DFT results

Ga₃In₃PSb₅ (No. 8) by PBE → cell length a 14.76 Å, length of lattice vector b 4.459 Å, lattice parameter c 12.64 Å, ρ_calc 5.263 g/cm³, average nearest-neighbor distance 2.642 Å, interaxial angle β in the conventional cell 115.2 deg
CuAu-ordered GaP₀.₅As₀.₅ by GW (G0W0 from PBE) → calculated smallest valence-to-conduction band gap at the same k-point 1.302 eV; vs lab value: GaP0.5As0.5 (alloy, F-43m): smallest direct gap = 2.04 eV (polycrystal, 1e+17 carriers per cm³, 300 K, electroreflectance)
GeHfO₁₂Si₄ (No. 5), at 9 GPa by PBEsol → m_e* 0.55 mₑ
Al₂AsBP₂ (No. 44) by PET-MAD-S 1.6 (machine-learned potential) (remark: without LO-TO splitting) → highest-frequency Γ mode without LO–TO splitting 628 cm-1